DFT results

Ag8Ga3 in C2/m by DFT (PBEsol) -> density of states within about 0.4 eV of the Fermi level 0.282 states/eV per atom
BiAg₆Mg in No. 187, Cd atom occupying an Ag lattice site (Cd_Ag) (site 2 of 2), site fraction 1/18 by r2SCAN meta-GGA -> density of states within about 0.4 eV of the Fermi level 0.316 states/eV per atom
NiTi₂B₂ in No. 127 by r2SCAN+rVV10 -> density of states within about 0.4 eV of the Fermi level 0.546 states/eV per atom
ScCaSb in No. 129, neutral antisite Sc on the Ca sublattice (Sc_Ca), calculated in a cell of 24 atoms by r2SCAN meta-GGA -> density of states within about 0.4 eV of the Fermi level 0.814 states/eV per atom
La2Sc2HfZrPt4 in C222 by r2SCAN meta-GGA -> density of states within about 0.4 eV of the Fermi level 0.810 states/eV per atom, shear modulus (Hill average) 27.81 GPa, Young's modulus (Hill average) 77.05 GPa, energy of mixing from LaScHfPt2 and LaScZrPt2 in the I-4m2 structure -0.659 meV/atom, Poisson's ratio (Hill average) 0.385, longitudinal speed of sound in a polycrystal 3.816 km/s
cubic Ti₂C, As atom occupying a Ti lattice site (As_Ti), site fraction 1/32 by DFT (PBEsol) -> density of states within about 0.4 eV of the Fermi level 0.583 states/eV per atom
Mn₄C in No. 221 by DFT (PBEsol) (remark: doubtful) -> density of states within about 0.4 eV of the Fermi level 0.878 states/eV per atom, spin polarisation near the Fermi level 44.16 %, largest spin moment on one atom 3.113 μB
FeAlGe in I4mm, Sb substituting for Ge, 1 in 9 by mBEEF -> density of states within about 0.4 eV of the Fermi level 0.181 states/eV per atom, spin polarisation near the Fermi level 94.65 %, net spin moment of the cell 10 μB, largest spin moment on one atom 1.366 μB